Formula & Symmetry & Theory & Remark & ΔH$_{f}$ [eV atom⁻¹] \\
\hline
W$_{2}$TaSi$_{6}$ & C2/m, #12 & LDA & doubtful: it includes the strain energy of another functional's geometry & -0.4 \\
Fe$_{3}$CoPt$_{4}$Ag$_{4}$ & Pmm2, #25 & PET-OMat-S (machine-learned potential) & - & 0.1 \\
TaP4 & P4/mmm & LAK & doubtful: it includes the strain energy of another functional's geometry & -0.1 \\
ScCr2 & P63/mmc & r2SCAN & - & 0.4 \\